At the r2SCAN meta-GGA level, Si substituting for Ga in BaSrPd2Ga2 in P-3m1 (1 in 8) shows a lattice constant a of 4.355 Å, a lattice constant c of 9.398 Å, a mean distance from the doped site to its 3 nearest neighbours of 2.430 Å and a change in volume per atom of -0.474 %. At the HSE06 hybrid DFT level, Se incorporated on the Ni sublattice (Se_Ni) in NiBaO₂ in #63 (substituted fraction x = 1/8) shows a lattice constant a of 5.781 Å, a lattice constant b of 9.123 Å, a lattice constant c of 4.876 Å, a mean distance from the doped site to its 4 nearest neighbours of 2.086 Å and a change in volume per atom of 2.078 %.